We ran r2SCAN+SOC on the (11-20) surface of BaZnGa [P63/mmc] (4.4 Å film) and found that its surface energy is 0.68 J/m².

We ran r2SCAN+SOC on the (101) surface of TiNb2Ga4 [I4/mmm] (4.2 Å film) (remark: doubtful: it includes the strain energy of another functional's geometry) and found that its surface energy is 1.51 J/m².

When the (111) surface of Y6In2N [Fm-3m] (11.1 Å film) is calculated with r2SCAN+D3(BJ)-ATM, the surface energy is 1.19 J/m².

When the (11-20) face of Sr$_{2}$RhGa intermetallic [R3m] (t$_{film}$ = 10.7 Å) is calculated with PBEsol, the surface energy is 0.73 J/m².

We ran r2SCAN on the (001) surface of Hf2Ir [I4/mmm] (15.6 Å film) and found that its surface energy is 2.21 J/m².

When the (110) ordered GaP$_{0.5}$Sb$_{0.5}$ surface [I-42d] (t$_{film}$ = 16.3 Å) is calculated with PBEsol+D3(BJ) (remark: doubtful: it includes the strain energy of another functional's geometry), the surface energy is 1.00 J/m².

We ran HSE06 on the (100) face of ZrPd$_{5}$Ag$_{2}$ intermetallic [I4/mmm] (t$_{film}$ = 10.1 Å) (remark: doubtful: it includes the strain energy of another functional's geometry) and found that its surface energy is 1.44 J/m².

When the (110) face of Ag$_{3}$Cu$_{7}$ intermetallic [P4mm] (t$_{film}$ = 7.7 Å) is calculated with MACE-MPA-0 (machine-learned potential), the surface energy is 1.07 J/m².